Crystal & Symmetry & System & Functional & Remark & Result \\
\hline
clean Al(111) + 3.6 F/nm² & - & recoil ejection of AlF from the surface, 5.645 eV recoil along the outward surface normal applied to AlF as a unit, 3 Al-Al and 2 Al-F surface bonds, Al 1.57 Å beneath the topmost atom, 0.83 nm² supercell, T = 0 K, single MD trajectory & r²SCAN molecular dynamics & - & outward z-displacement of AlF at time 223.54 fs 3.52 Å \\
hexagonal lanthanum oxide & P-3m1 & Si substituting for La neighboring a H interstitial defect, charge +2, C1 but nearly Cs symmetry, local vibrational mode: the 2nd highest of 7 & r²SCAN & its lab check passed, but had no case like this; may depend on the cell's size and k-points & change in harmonic wavenumber upon deuteration at the defect's H site -2.2 cm⁻¹; H/D wavenumber ratio in the harmonic approximation on deuteration of the defect 1.003; change in harmonic wavenumber when the defect's silicon-28 atom is replaced by silicon-30 -13.2 cm⁻¹ \\
HfO2-covered Si(001) & - & Si atom (bonded to 1 N at 1.83 Å and 3 Si at 2.34 to 2.47 Å; bonded to the added N; 1.7 Å into the Si from the interface) at a Si dangling bond (backed by three Si) with N in place of the Si (charge 0; 1.0 Å into the Si from the interface) in a stack & HSE06 & one small model of the interface & ground-state Si partial charge from intrinsic atomic orbitals 0.36 e \\
the aqueous cleavage of the Si-N bond of Si(NH2)F2-NHSiH3 (a cluster model of silicon nitride) by two HF & - & 3 further explicit waters, etchant at 1 mol/L, its parts already together, associative path & LC-ωPBE-D3(BJ)/SMD//B3LYP-D4 & this method missed its lab check & relative free energy of the product complex (PC) at 25 °C, with the sum of the isolated reactants set to zero -117.9 kJ mol⁻¹ \\
rutile SnO2 & P42/mnm & Ca on Sn's site, in its lowest form at each charge & HSE06 & the supercell may bias an open shell's anisotropy; not checked against measurements & biaxial strain coefficient of the formation energy, (001) plane, tensile strain positive, charge state q = 0 -204 meV/%; ∂E_form/∂ε for [100] uniaxial loading with free lateral relaxation, tensile strain positive, charge 0 -43 meV/% \\
a-InGaZnO (In:Ga:Zn = 10:1:1) & - & Ga atom (neighbours O at 1.80, 1.83 and 1.87 Å; H at 1.64 Å; nearest metal Zn at 3.12 Å; 1.64 Å from the defect) at an O vacancy holding one H (charge +1; as H on metal; the missing O was bonded to 3 In and 1 Ga; nearest metals Ga at 1.9 Å, In at 2.3 Å, In at 2.5 Å, In at 2.8 Å and In at 3.5 Å) & r²SCAN & not checked against measurements; a learned potential made the glass; without the cell's charged background, about 0.2 eV higher per unit of positive charge; with the core hole its sign may differ & Ga 1s BE shift (initial state only) vs. mean Ga BE of the defect-free film 0.47 eV; Ga 1s binding energy shift in the initial-state approximation, relative to the same atom without the defect 0.43 eV \\
elementary step RuF2* → RuF* + F* at the Al/Ru-terminated (110) surface of RuAl & - & - & rev-vdW-DF2 & this method puts whole depositions too far uphill & ΔEr (each adsorbed species calculated separately) -0.14 eV \\
unpassivated germanium (100) in the p(2×2) tilted-dimer structure & - & In atom (in C2H6In; bonded to 2 C, and to 2 Ge of the surface) of the adsorbed product of the step InMe3 → InMe2* + Me*, adsorbed at an areal density of 0.78/nm² & r²SCAN ΔSCF on r²SCAN+rVV10 geometries & not checked against measurements; the product may have lower forms & In 3d5/2 BE shift (ref. In with 3 C neighbors in InMe3 gas) -1.89 eV; In 3d5/2 initial-state shift vs. In bonded to 3 C in gas-phase InMe3 0.57 eV; final-state effect on the In 3d5/2 core-level binding-energy shift relative to In bonded to 3 C in gas-phase In(CH3)3 -2.46 eV \\
SiO2-covered Si(110) & - & O atom (bonded to 2 Si at 1.61 to 1.65 Å with an angle of 145°; 4.0 Å from the defect's centre; 0.4 Å into the amorphous SiO2 from the interface) at interstitial O (charge 0; 2.0 Å into the Si from the interface) in a stack & r²SCAN ΔSCF on HSE06 geometries & atoms' shifts narrowly missed their lab check; one small model of the interface & ΔBE(O 1s) vs. the interior mean of defect-free amorphous SiO2 -0.92 eV \\
Ga–O bond breaking mediated by two HF in the Ga2O3 model compound Ga(OH)2(H2O)-OGa(OH)2(H2O) in water & - & 3 extra explicit H2O, [preassociated etchant] = 1 M, via initial coordination of the entering group to the metal & r²SCAN-D4/SMD//B3LYP-D4 & this method missed its lab check; the metal has fewer neighbors than in many solids, so may react far more easily than its film; the metal may hold too few waters; ωB97M-V's barriers on metals are below measured ones; forms with a further bridge, which can be much lower, were left out & Gibbs free energy barrier at 25 °C (largest rise from the reactants or any preceding minimum) 32.8 kJ mol⁻¹; log10 k (Eyring, per bond, k in s⁻¹, 25 °C, 1 M preassociated etchant) 7.0 \\
H⁺ release from aqueous [Hg(HSO4)(H2O)5]⁺ to form dissolved [Hg(SO4)(H2O)5] & - & ligand, in any protonation state: sulfate & r²SCAN-D4/SMD//B3LYP-D4 with 12 explicit outer waters & the same calculation in ωB97M-V/SMD missed its lab check; the method's mean absolute error on like measurements is 2.6 log units & dissociation constant (pKa, 25 °C) -1.1 \\
a-InGaZnO (In:Ga:Zn = 2:1:2) & - & Zn atom (bonded to 4 O; 2.75 Å from the defect) at an O vacancy (charge +2; the missing O was bonded to 3 In and 1 Zn; nearest metals Zn at 2.0 Å, In at 2.2 Å, In at 2.6 Å, Zn at 2.8 Å and In at 3.2 Å) & r²SCAN & not checked against measurements; a learned potential made the glass; without the cell's charged background, about 0.2 eV higher per unit of positive charge; with the core hole its sign may differ & Zn 1s BE shift (initial state only) vs. mean Zn BE of the defect-free film 0.19 eV; Zn 1s binding energy shift in the initial-state approximation, relative to the same atom without the defect 0.15 eV \\
CHC adlayer on the Al/Cu-terminated (101) surface of θ-CuAl2 & - & surface cell area 1.41 nm² & RPBE//rev-vdW-DF2 & not checked against measurements; the surface itself rearranges & adsorbate formation energy averaged over the layer, 5.7 nm⁻², with chemical potentials set by CH4(g) and H2(g) 3.97 eV; adsorbate formation energy averaged over the layer, 8.5 nm⁻², with chemical potentials set by CH4(g) and H2(g) 4.19 eV; adsorbate formation energy averaged over the layer, 12.8 nm⁻², with chemical potentials set by CH4(g) and H2(g) 4.46 eV \\
interstitial H near the interface of Al2O3 on cation-terminated In0.5Ga0.5As(001) & - & 0.4 Å into the amorphous Al2O3 from interface 1, the upper cation-terminated (001) face of In0.5Ga0.5As against Al2O3, bonded to 1 O at charge +1, bonded to 1 In at charge -1 & HSE06 & one site in one model; the H stays a proton, with its electrons on the stack's own atoms; a charge may be bound only by the small cell; this method missed its lab check & isotropic hyperfine coupling constant A_iso of the 115In nucleus with the most spin density, charge state 0 5453.0 MHz \\
Mo(110), with half a layer of O in threefold hollows (2×1) & - & N atom (bonded to 2 C and Zr, and to Mo of the surface; one of 3 alike) of intact adsorbed ZrCp(NMe2)3, coverage 0.89 per nm² & RPBE ΔSCF on r²SCAN+rVV10 geometries & not checked against measurements; at best metastable, as a reacted form is lower & core-level N 1s binding-energy shift (relative to N bonded to 2 C and Zr in gaseous ZrCp(NMe2)3, a mean over 3 such atoms, after adding the adsorbate-free surface's work function) 0.10 eV \\
TaN & P-6m2 & Hf migration by the vacancy mechanism, on Ta's site, paired with a vacancy of Ta & RPBE on r²SCAN geometries & not checked against measurements & solute–vacancy binding enthalpy at 0 K (positive when the pair is bound) 0.27 eV \\